DFT results

formula & case & functional & remark & principal value of A(²⁵Mg) with the lowest magnitude [MHz] & intermediate-magnitude principal value of the ²⁵Mg hyperfine tensor [MHz] & principal value of A(²⁵Mg) with the greatest magnitude [MHz] \\
\hline
baddeleyite-type hafnium(IV) oxide & complex formed by a substitutional W impurity at the Hf site and a substitutional Mg impurity at the Hf site, charge -2, spin 1, about C1 symmetry, nucleus: Mg with 6 O at 2.03 to 2.25 Å, part of the defect, 3.16 Å from the atom with the most spin & hybrid DFT (HSE06) & the isotropic part lacks core polarization & -0.78 & -0.79 & -1.22 \\
rock-salt magnesium monoxide & complex formed by a vacancy on the Mg sublattice and a substitutional Ti impurity at the Mg site, charge +2, spin 1, about C2v symmetry, nucleus: Mg with 6 O at 2.06 to 2.13 Å, 2.13 Å from the atom with the most spin & hybrid DFT (HSE06) & HSE06, which gave the structure, may spread the hole too far; the isotropic part lacks core polarization & 1.64 & 1.70 & 1.98 \\